DFT results

crystal & symmetry & system & functional & remark & result \\
\hline
Br1 C1 Li1 Sr2 & P4/mmm, #123 & - & PET-OMAD-S (machine-learned potential) & - & min. optical phonon freq. at Γ (imag. as negative) 18.05 1/cm \\
H2 K1 Na1 & P4/mmm, #123 & - & DFT (LDA) & doubtful & min. optical phonon freq. at Γ (imag. as negative) -47.17 1/cm \\
Ca1 Pd5 & P6/mmm, #191 & +0.8% biaxial strain parallel to (0001) & SevenNet-0 (machine-learned potential) & - & min. optical phonon freq. at Γ (imag. as negative) -37.30 1/cm \\
Br1 Cl1 Li1 Na1 & R3m, #160 & external pressure of 1.5 GPa & DFT (PBE) & - & min. optical phonon freq. at Γ (imag. as negative) 91.93 1/cm; average electronic part of the relative permittivity 2.967; long-wavelength index of refraction (isotropic average) 1.722; optical birefringence (extraordinary minus ordinary) -0.012 \\
CrGeSeTe & R3m & - & MACE-MPA-0 (machine-learned potential) & - & min. optical phonon freq. at Γ (imag. as negative) 62.99 1/cm \\
Al2 Ge1 O7 Si1 & Cm, #8 & - & SevenNet-0+D3(BJ) (machine-learned potential) & - & min. optical phonon freq. at Γ (imag. as negative) -37.60 1/cm \\
MgHgZnTe3 & P3m1 & -1.5% biaxial strain in the (0001) plane & DFT (PBE) & - & min. optical phonon freq. at Γ (imag. as negative) 22.00 1/cm \\
C4 Cr3 Ta3 & P3m1, #156 & - & MACE-MPA-0 (machine-learned potential) & - & min. optical phonon freq. at Γ (imag. as negative) 28.30 1/cm \\